{"compound": "gaseous CoCp(CO)(N2)", "system": "name: carbonyl(cyclopentadienyl)(dinitrogen)cobalt", "method": "binary-encounter-Bethe (BEB) theory on G0W0 levels//ωB97X-D3(BJ)", "remark": "not checked against measurements; a ground state's spin is unsure", "total electron-impact ionization cross section at 50 eV [Å²]": 19.8, "total electron-impact ionization cross section at 70 eV [Å²]": 21.6, "total electron-impact ionization cross section at 100 eV [Å²]": 21.8, "total electron-impact ionization cross section at 200 eV [Å²]": 18.6, "total electron-impact ionization cross section at 500 eV [Å²]": 11.6, "total electron-impact ionization cross section at 1000 eV [Å²]": 7.28}
{"compound": "bare monoclinic HfO2(-111)", "system": "one impact of a neutral 25 eV Ar atom, incident at 55° from the normal, on a line that passes 1.80 Å from Hf 1.2 Å below the top and 1.58 Å from O 0.4 Å below the top, slab at 0 K, depths below the host's highest atom, negative above it", "method": "r²SCAN molecular dynamics", "remark": "one trajectory, not a mean", "gain in potential energy (at 188.1 fs) [eV]": 9.80, "gain in potential energy (at 229.2 fs) [eV]": 8.30}
{"compound": "dissociation of adsorbed MoBr₄ into adsorbed MoBr₃ and Br on H-precovered Mo(110) (10.7 H atoms per nm²)", "system": "1.12 nm² cell", "method": "RPBE//rev-vdW-DF2", "remark": "any barrier to entering the layer is left out", "energy of the transition state relative to the gas-phase reactant [eV]": -2.16}
{"compound": "surface step Rh(C₂H₄)₂(ads) → Rh(C₂H₄)(ads) + C₂H₄(ads) on Al/Rh-terminated RhAl(110) with a preadsorbed Al(CH₃) coverage of 4.0 nm⁻²", "system": "1.01 nm² cell", "method": "harmonic transition-state theory on rev-vdW-DF2", "remark": "this method missed its lab check on clean surfaces' barriers; an adsorbed state may be short-lived", "log10 of the forward rate constant in s⁻¹ (200 °C)": 7.4, "log10 of the forward rate constant in s⁻¹ (300 °C)": 8.7, "log10 of the forward rate constant in s⁻¹ (400 °C)": 9.6}